With DFT (r2SCAN), we obtain for diffusion of the Al self-interstitial along the (112)[1-10] symmetric tilt grain boundary in θ-CuAl2 (remark: not checked against measurements; the defect's lowest form includes an antisite, and might come apart) a segregation energy from the same defect in bulk CuAl2 (negative if bound) of -1.08 eV.
With RPBE, we obtain for diffusion of the interstitial B along the coincidence interface of Al-terminated θ-CuAl2(001) with O-terminated α-quartz SiO2(0001) (periodic interface cell with 3:5 surface cells, 15° between the lattices, SiO2 strain 3.5% × -0.4%) (remark: the same calculation in r2SCAN missed its lab check; an idealized interface; some host atoms leave their sites in the lowest form) a segregation energy from the same defect in bulk CuAl2 (negative if bound) of -0.77 eV.